Calculated properties

[PBEsol on HSE06 geometries] m-zirconium dioxide, nitrogen dopant on an oxygen site next to a nitrogen dopant on an oxygen site (N_O–N_O), charge -1, spin 1/2, on the O site with 4 Zr at a mean 2.21 Å and the O site with 4 Zr at a mean 2.21 Å, about Ci symmetry (remark: this charge is never the stable one): total nitrogen spin population = 0.77 electrons, total oxygen spin population = 0.16 electrons, total zirconium spin population = 0.07 electrons